SrSi6N8 (space group #44) by r2SCAN -> ε_static (point-charge screening) 12.8
CdTe (space group #58) by r²SCAN+rVV10 -> net magnetization 0.00 μB/atom
PdGe4O4 (space group #216) by r²SCAN+rVV10 -> density 3.59 g/cm3, decomposition energy ΔEd (compound minus competing phases) 354 meV atom⁻¹, cohesive energy 4.58 eV atom⁻¹
Hg2Ni3O8 (space group C2/m) by r²SCAN+U -> computed smallest valence-to-conduction band separation at the same k-point 0.72 eV
NiIn3 (space group I4/mmm), (101) surface, no spin by RPBE -> surface energy σ 0.49 J m-2
Ta3W (space group #71) by r2SCAN -> net magnetization 0.00 μB/atom
GeSi38BC39As (space group #1) by DD-r²SCANH with spin-orbit coupling -> computed VBM–CBM gap 3.23 eV
Pb8Tb18RuI18 (space group #164) by r²SCAN+rVV10 -> E_f -1.22 eV atom⁻¹
Rb2AsI5 (space group #107), Te_I by r²SCAN+rVV10, against HSE06's band edges -> deepest defect level measured from the nearest band edge 1.29 eV, defect donor level below the conduction band edge 1.32 eV, acceptor ionization energy 1.39 eV, defect capture barrier Eb (classical) 0.44 eV
Ni7CuGe4 (space group Pm) by r2SCAN -> average volume per atom 11.7 Å³/atom
RbK2Li3Cu3(PO4)3 (space group #1) by HSE06 -> net magnetization 0.00 μB/atom
La3SbO7 (space group #63) by HSE06 -> computed smallest valence-to-conduction band separation at the same k-point 4.97 eV
Ba2YFeO5 (space group #14) by r²SCAN+U -> shear modulus 41 GPa, Young's modulus of elasticity 106 GPa
Gd3CuO6 (space group #2) by r2SCAN -> shear modulus 59 GPa, Young's modulus of elasticity 155 GPa
CsScTe2 (space group #140) by r2SCAN -> density 4.36 g/cm3, decomposition energy ΔEd (compound minus competing phases) 95 meV atom⁻¹, cohesive energy 3.69 eV atom⁻¹
LuY9Co8Al6 (space group #6) by r2SCAN -> density 5.70 g/cm3, decomposition energy ΔEd (compound minus competing phases) 84 meV atom⁻¹, cohesive energy 4.44 eV atom⁻¹, DOS at the Fermi level 0.60 per eV per atom
NaCrF6 (space group #132), (100) face by r²SCAN+U+rVV10 -> surface energy σ 0.31 J m-2
Cs6Sb2Se7 (space group #2) by HSE06+D3 -> net magnetization 0.00 μB/atom
BiMg2ScO6 (space group R3), ion: Cu, by: interstitial, directions: 1 by HSE06 (on a learned potential's structures, which DFT didn't relax again where its forces were small, with any size correction from that potential's own relaxations, and in HSE06's lattice) (remark: here with no correction for the supercell's size) -> HSE06-calculated migration energy Em of Cu_i along the easiest route 1.21 eV
ZrW4Zn (space group P4/nmm), (001) surface, slab: large by RPBE -> hydrogen adsorption energy calculated with the RPBE functional -0.14 eV, nitrogen adsorption energy calculated with the RPBE functional -0.40 eV, ΔE_H* − ΔE_N* (RPBE) 0.25 eV
K9HC13O(OH)8 (space group #1) by r²SCAN+rVV10 -> net magnetization 0.00 μB/atom
Cu2MnTi3Se8 (space group R-3m) by r2SCAN -> E_f -1.01 eV atom⁻¹
Cr7IrTa8O32 (space group #1) by r²SCAN+U -> density 7.95 g/cm3, decomposition energy ΔEd (compound minus competing phases) 12 meV atom⁻¹
Ba16AcSn15O47F (space group #1) by B3LYP -> density 6.91 g/cm3, decomposition energy ΔEd (compound minus competing phases) 30 meV atom⁻¹